DFT results

We ran DFT-r2SCAN on Cu3Ag in #129 (remark: metallic, and in good metals electrons carry most of the heat) and found that its κel at 300 K from the Wiedemann–Franz relation is 290 W m-1 K-1, its ratio of bulk to shear moduli (K/G) is 4.16, its speed of sound (longitudinal) is 4.40 km s⁻¹, its vt is 1.88 km s⁻¹, its mean sound velocity vm is 2.12 km s⁻¹, its θD is 269 K and its κph,min is 0.82 W m-1 K-1.